LaFAt2 (space group R3m), freestanding sheet, 3L / PET-MAD-S 1.6+D3(BJ) (machine-learned potential) / cleavage energy E_cl 0.3 J/m2
La2Pd4BiSb3 (space group P-4m2), copper substitutional on palladium (Cu_{Pd}) (site 2 of 3), site fraction 1/16 / DFT-r2SCAN / substitution energy E_sub 0.9 eV
Ga2Al3PAs4 (space group Imm2), neutral Al-on-As antisite (site 2 of 4), 30-atom cell, from the pure elements / DFT-PBEsol / E_form 3.2 eV
BiSb3Se8 (space group P1) / MS-PBEl / effective mass of electrons 0.21 mₑ
Ga2S2Te (space group Cc) / PET-OMAD-S+D3(BJ) (machine-learned potential) / G_VRH 21.76 GPa / E_VRH 54.09 GPa / Poisson's ratio from the Hill-averaged bulk and shear moduli 0.243 / longitudinal sound velocity v_l (polycrystalline) 3.702 km s⁻¹ / transverse sound velocity v_t of the polycrystalline aggregate 2.157 km s⁻¹ / Θ_D (elastic) 248.7 K
MgLaZnIn (space group F-43m), (110) surface, 5.1 Å film / DFT-r2SCAN / E_surf 0.8 J/m2
Rb2AsOF5 (space group I4mm), neutral oxygen monovacancy (V_{O}), 36-atom supercell / DFT-HSE06 / calculated widest band gap in the vicinity of the Fermi level 5.085 eV / calculated HOMO-LUMO gap 5.085 eV
SiBiTe3 (space group P-31m) / DFT (LDA) / C33 30.07 GPa / C44 13.54 GPa / Poisson's ratio from the Hill-averaged bulk and shear moduli 0.272
FeNb2S6 (space group C2/m), freestanding sheet, 1-layer / DFT-PBEsol / calculated bandgap 0.0 eV
MnC6N6H8O2 (space group C2/m) / rVV10 / maximum spin magnetic moment on a single atom 4.293 Bohr magnetons
Mn13Si3 (space group Pm-3m) / DFT-r2SCAN (remark: doubtful) / density of states within about 0.4 eV of the Fermi energy 0.583 states/eV per atom / spin polarization near E_F 96.14 % / maximum spin magnetic moment on a single atom 3.634 Bohr magnetons
K3OBr (space group P4/mbm), (100) facet, 7.3 Å thick / HISS / ionization energy 3.3 eV
Cs2NiPo2 (space group Immm), (010) facet, 12.6 Å thick / DFT-PBEsol / E_surf 0.3 J/m2
Sn2Si3Ge2C (space group Pm) / DFT-PBEsol / E_f 0.3 eV atom⁻¹
LaHg2, slab cut parallel to the (11-20) plane, roughly 8 angstroms thick / DFT (LDA) / density of states within about 0.2 eV of the Fermi energy 0.928 states/eV per atom
MnP-type WP / DFT-HSE06 (remark: doubtful: it includes the strain energy of another functional's geometry) / E_f -0.4 eV atom⁻¹
Mn2CoSn (space group F-43m), (110) facet, 4.2 Å thick / SevenNet-l3i5 (machine-learned potential) / E_surf 1.0 J/m2
TiCoAl2 (space group P4/mmm) / DFT (LDA) / density of states within about 0.4 eV of the Fermi energy 0.767 states/eV per atom
Ni2InGa2, slab cut parallel to the (10-10) plane, thickness: approx. 11 Å, indexing: ordered cell, substitution: Zn for outermost Ga / DFT (LDA) / density of states within about 0.2 eV of the Fermi energy 0.485 states/eV per atom
CoPd7Pt (space group Imm2) / PET-OMat-S (machine-learned potential) / bulk modulus 168 GPa
TiTaZnC, slab cut parallel to the (11-20) plane, thickness: approx. 9 Å, indexing: ordered cell, substitution: Zr for outermost Ti / DFT-r2SCAN / E_vac − E_F 2.9 eV
A15 Mo3Al, indium substitutional on aluminum (In_{Al}), 25% In substitution / OFR2 / density of states within about 0.4 eV of the Fermi energy 0.474 states/eV per atom
SrNi2Si2 (space group I4/mmm), (101) surface, 3.7 Å film / DFT-r2SCAN (remark: doubtful) / density of states within about 0.2 eV of the Fermi energy 0.589 states/eV per atom
Al2Te5 (space group C2/m), germanium substitutional on aluminum (Ge_{Al}), site fraction 1/10 / HSE06+D3(BJ) / calculated widest band gap in the vicinity of the Fermi level 0.621 eV / total magnetization of the cell 1 Bohr magnetons / maximum spin magnetic moment on a single atom 0.220 Bohr magnetons
InAlSe3 (space group R3m) / rVV10 / E_f -0.6 eV atom⁻¹
MoGaO4 (space group I41md), (110) surface, 6.9 Å film / DFT-HSE06 / maximum spin magnetic moment on a single atom 0.787 Bohr magnetons
Zr3W3N4 (space group C2) / DFT-PBEsol / bulk modulus 281 GPa
ordered Cd0.5Hg0.5Se0.25Te0.5S0.25 (space group Cm) / DFT-PBEsol / Cd2Hg2SeTe3–Cd2Hg2SeS3 mixing energy (P3m1 endmembers as reference) 6.534 meV atom⁻¹
SrCa2Zn2 (space group P4/mbm), Cd substituting for Ca, 25% Cd / HISS / density of states within about 0.4 eV of the Fermi energy 0.580 states/eV per atom
Pd5In (space group R32), Au substituting for Pd (next to 2 In and 10 Pd), 1 in 20 / DFT-HSE06 (remark: doubtful: it includes the strain energy of another functional's geometry) / substitution energy E_sub 0.0 eV
Hf2ZrSn2S10 (space group Cm), freestanding sheet, 1-layer / r2SCAN+D3(BJ) / ionization energy 6.9 eV
Sr6AgIn (space group C2/m), neutral silver monovacancy (V_{Ag}), relative to the pure elements, supercell of 32 atoms / DFT-r2SCAN / E_form 0.6 eV